With r2SCAN meta-GGA, we obtain for KRbH₂F₄ (space group I422) (remark: doubtful) a directionally averaged hole effective mass (harmonic mean) of 5.218 m₀.

Calculations on CaGeRu<sub>3</sub>Sn (space group P-6m2) with r2SCAN meta-GGA yield a near-Fermi-level density of states (DOS, window half-width ≈ 0.2 eV) of 0.823 states/eV per atom, a spin polarization around the Fermi energy of -51.43 % and a maximum atom-resolved spin moment of 0.864 μ_B.